Calculations on V4CN3 [P3m1] (4.5 GPa) with rSCAN yield an electronic density of states near the Fermi level (within about 0.2 eV) of 0.652 states/eV per atom.

With PBEsol, we obtain for a nanosheet of InSbTe3 (+1.5% in-plane biaxial strain) (remark: doubtful) an electronic density of states near the Fermi level (within about 0.2 eV) of 0.081 states/eV per atom.

With LDA, we obtain for CuGaCd [Pmmm] an electronic density of states near the Fermi level (within about 0.2 eV) of 0.317 states/eV per atom and a mean carrier speed at the Fermi energy of 10.41 10⁵ m/s.

With PBEsol, we obtain for Au2Pt [P6_3/mmc] an electronic density of states near the Fermi level (within about 0.2 eV) of 0.503 states/eV per atom.

Calculations on K2Mg5Sn3 [I4/mmm] with rSCAN (remark: doubtful) yield an electronic density of states near the Fermi level (within about 0.2 eV) of 0.204 states/eV per atom.

Calculations on AuIn3 [P6_3/mmc] with LDA (remark: doubtful) yield an electronic density of states near the Fermi level (within about 0.2 eV) of 0.440 states/eV per atom.

With PBE, we obtain for a nanosheet of NbS2 (+1.5% in-plane biaxial strain) an electronic density of states near the Fermi level (within about 0.2 eV) of 0.621 states/eV per atom.

With PBE, we obtain for Zn3CTe [P3m1] an electronic density of states near the Fermi level (within about 0.2 eV) of 0.185 states/eV per atom.

With r2SCAN, we obtain for AgIn3 [Cmmm] an electronic density of states near the Fermi level (within about 0.2 eV) of 0.378 states/eV per atom and a mean carrier speed at the Fermi energy of 11.94 10⁵ m/s.

With PBE, we obtain for ZrSi3C2Ge2 [R3m] (8 GPa) an electronic density of states near the Fermi level (within about 0.2 eV) of 0.345 states/eV per atom.

Calculations on Zr3BiN [Cmcm] with LDA yield an electronic density of states near the Fermi level (within about 0.2 eV) of 0.657 states/eV per atom.

With PBE, we obtain for W2MoGe3Si3 [Cm] (+0.75% uniaxial deformation along [001]) an electronic density of states near the Fermi level (within about 0.2 eV) of 0.151 states/eV per atom, a strain energy of 0.999 meV atom⁻¹ and a uniaxial stress σ (positive in tension) of 2.837 GPa.

Calculations on CuIn4 [I4/mmm] with WC yield an electronic density of states near the Fermi level (within about 0.2 eV) of 0.453 states/eV per atom.

Calculations on GeSi7 [R3] (-3% biaxial strain parallel to (0001)) with PBEsol yield an electronic density of states near the Fermi level (within about 0.2 eV) of 0.153 states/eV per atom and an average in-plane normal stress (+ tensile, − compressive) of -5.904 GPa.

With vdW-DF, we obtain for CoNiSn [P3m1] an electronic density of states near the Fermi level (within about 0.2 eV) of 0.861 states/eV per atom, a spin polarization P close to the Fermi level of -23.62 % and a highest spin magnetic moment among all atomic sites of 0.646 Bohr magnetons.

With PBE, we obtain for A15 V3Ir an electronic density of states near the Fermi level (within about 0.2 eV) of 0.658 states/eV per atom.